First-principles data

1. tantalum(III) nitride in P-62m, lithium substituting for tantalum (6-fold site), site fraction 1/18: r2SCAN+SOC substitution energy E_sub 1.57 eV